Compound  Space group  Method  Remark  Energy of mixing ΔE_mix (reference states: Tl2Ga2SeTe3 and Tl2Ga2SeS3, both in space group Pma2) [meV/atom]
Tl4Ga4Se2TeS5  Pm  HSE06 hybrid DFT  doubtful: it includes the strain energy of another functional's geometry  7.323